{"formula": "Ir3Cu", "sg": "P4/mmm", "xc": "PBEsol+DMFT", "largest lasting moment of a d shell in the paramagnet [μB]": 0.011, "largest instantaneous moment of a d shell [μB]": 0.402}